First-principles data

compound & space group & method & remark & result \\
\hline
TaCu2 & I4/mmm & SevenNet-0 (machine-learned potential) & doubtful: it relaxed to a cell whose proportions differ from the given one's by over 8% & shear modulus (Hill average) 42.78 GPa; Young's modulus (Hill average) 115.5 GPa; elastic constant C11 181.8 GPa; elastic constant C12 138.8 GPa; elastic constant C13 94.35 GPa; elastic constant C33 152.9 GPa \\
Cs4LiNa3Se4 & I-42m, No. 121 & PET-OMAD-S+D3(BJ) (machine-learned potential) & - & shear modulus (Hill average) 12.20 GPa; Young's modulus (Hill average) 31.23 GPa; highest zone-centre vibration of the computed cell 279.5 cm⁻¹; energy of mixing from CsNaSe and CsLiSe in the P4/nmm structure 10.77 meV/atom; Poisson's ratio (Hill average) 0.280; longitudinal speed of sound in a polycrystal 3.030 km/s \\
AgIn3La & I4mm, No. 107 & MACE-MPA-0 (machine-learned potential) & - & shear modulus (Hill average) 20.53 GPa; Young's modulus (Hill average) 55.43 GPa; elastic constant C11 78.68 GPa; elastic constant C12 46.86 GPa; elastic constant C13 53.26 GPa; elastic constant C33 96.03 GPa \\
Pt2ScSn & I4/mmm, No. 139 & PET-OMAD-S (machine-learned potential) & - & shear modulus (Hill average) 21.81 GPa; Young's modulus (Hill average) 62.37 GPa; elastic constant C11 212.6 GPa; elastic constant C12 84.19 GPa; elastic constant C13 146.4 GPa; elastic constant C33 152.0 GPa \\
BaSiSr & F-43m, No. 216 & PET-OMAD-S (machine-learned potential) & - & shear modulus (Hill average) 8.82 GPa; Young's modulus (Hill average) 23.37 GPa; elastic constant C11 50.66 GPa; elastic constant C12 7.96 GPa; elastic constant C44 4.41 GPa; Poisson's ratio (Hill average) 0.325 \\
CaInOSr2 & P4/mmm, No. 123 & HSE12s & - & shear modulus (Hill average) 32.99 GPa; Young's modulus (Hill average) 79.19 GPa; elastic constant C11 69.86 GPa; elastic constant C12 19.22 GPa; elastic constant C13 33.85 GPa; elastic constant C33 92.68 GPa \\
BaLaScHfO6 & R3 & SevenNet-0 (machine-learned potential) & - & shear modulus (Hill average) 44.46 GPa; Young's modulus (Hill average) 118.2 GPa; elastic constant C11 198.1 GPa; elastic constant C12 103.3 GPa; elastic constant C13 69.61 GPa; elastic constant C33 165.9 GPa \\
BiISe & P6_3mc, No. 186 & PET-OMAD-S+D3(BJ) (machine-learned potential) & - & shear modulus (Hill average) 14.38 GPa; Young's modulus (Hill average) 36.94 GPa; elastic constant C11 49.09 GPa; elastic constant C12 21.77 GPa; elastic constant C13 18.89 GPa; elastic constant C33 41.67 GPa \\